We ran LDA on TiCr$_2$S$_6$ (C2/m, No. 12) (uniaxial [010] strain of -0.75%) (remark: doubtful: the run may have ended in a false, metastable or unconverged electronic or spin state) and found that its total magnetic moment per atom is 0.00 μB/atom. We ran r2SCAN+rVV10 on 1T-PtSe2 (P-3m1) (+3.6% shear strain between [1-100] and [11-20]) and found that its DOS within ~0.2 eV of E$_F$ is 0.138 states/eV per atom, its strain energy is 5.229 meV/atom and its shear stress σ$_s$ is 2.174 GPa. When AgC4N3 (Ima2) is calculated with rev-vdW-DF2, the median of the energy distribution of optical transitions is 6.023 eV. When La$_2$CuN$_3$ (Immm, No. 71) is calculated with HSE06, the calculated bandgap energy is 0.00 eV. We ran HSE06 on Al$_3$Mo$_2$Cu (P4/mmm, No. 123) and found that its average volume per atom is 14.9 A^3/atom. When Ta$_4$SnC$_2$As (P-6m2, No. 187) is calculated with MS-B86bl, the calculated bandgap energy is 0.00 eV. When Zr$_4$PSe$_5$ (C2/m, No. 12) ((001)-plane biaxial strain: +1.6%) is calculated with LDA, the DOS within ~0.2 eV of E$_F$ is 0.372 states/eV per atom. When Ti$_4$Ta$_4$TeSe$_3$ (I4mm, No. 107) is calculated with rVV10, the formation energy per atom is -0.61 eV per atom. We ran r2SCAN+D3(BJ) on Zr2VSSe5 (P3m1) and found that its mass density is 5.232 g/cm^3, its mean nearest-neighbour distance is 2.602 angstrom, its lattice parameter a is 3.674 angstrom, its c lattice constant is 17.93 angstrom and its average distance from the Zr site to its 6 nearest neighbors is 2.667 angstrom. We ran HSE06 on Re$_8$Ge (I4/mmm, No. 139) and found that its DOS within ~0.2 eV of E$_F$ is 0.463 states/eV per atom. We ran r2SCAN on cubic antiperovskite Ba$_3$SnO (uniaxially strained by +3% along [001], zero transverse strain) and found that its strain energy is 5.454 meV/atom and its uniaxial stress (tension positive) is 1.950 GPa. When Ti$_3$Te$_4$ (R-3, No. 148) ((0001)-plane biaxial strain: -1%) is calculated with HSE06, the strain energy is 0.593 meV/atom and the mean biaxial stress (tension positive) is -0.287 GPa.